Task: estimate the PBEsol result for Pu2Pt [Pnma].
Answer: lattice parameter a 7.296 Å, length of lattice vector b 4.111 Å, length of lattice vector c 9.225 Å, density ρ 16.40 g/cm3, avg. NN distance r_NN 2.903 Å and closest atom–atom distance 2.891 Å

Q: What does r2SCAN give for a neutral Y monovacancy in tetragonal LaYBi [P4/nmm] (24-atom host supercell)?
A: The mean radial displacement of the defect's first coordination shell (positive outward) is -0.149 Å and the greatest distance moved by any host atom is 0.412 Å.